Formula & Symmetry & System & Method & Result \\
\hline
CrTaTi2N3 & C2/m & - & HSE06 & N(E) within ~0.4 eV of EF 0.296 states/eV per atom; spin polarization near the Fermi level -5.53 %; maximum atom-resolved spin moment 2.761 μB \\
Nb4Ta3N7 & I4/mmm & - & rev-vdW-DF2 & N(E) within ~0.4 eV of EF 0.442 states/eV per atom \\
La2Cu2O5 & Pbam & Zr substituting for Cu, 1 in 8 & optB88-vdW & N(E) within ~0.4 eV of EF 0.204 states/eV per atom \\
Ca3TlN & Pm-3m & - & WC & N(E) within ~0.4 eV of EF 0.690 states/eV per atom \\